Computed values

According to r²SCAN+rVV10, PaHf2Se6 (space group No. 12) has a formation energy of -1.51 eV/atom.
According to r²SCAN, HfNi2Zn (space group Fm-3m) has a formation energy of -0.42 eV/atom.